Crystal & Symmetry & Functional & Calculated least direct gap [eV] \\
\hline
NaAl3Sb2Se2 & P-4m2 & HSE & 1.51 \\